Computed values

formula & space group & functional & remark & result \\
\hline
CaYPt4Zn2 & P-6m2 & DFT (PBEsol) & - & bulk resistivity at room temperature 21.5 uOhm cm \\
Ga$_2$AlP$_2$N & Imm2, No. 44 & MACE-MPA-0 (machine-learned potential) & - & heat of formation -0.51 eV atom⁻¹ \\
Cu7Sn & Fm-3m & DFT (PBEsol) & - & heat of formation 0.03 eV atom⁻¹ \\
Ta2TiC3 & Immm & rSCAN & doubtful: it includes the strain energy of another functional's geometry & heat of formation -0.90 eV atom⁻¹ \\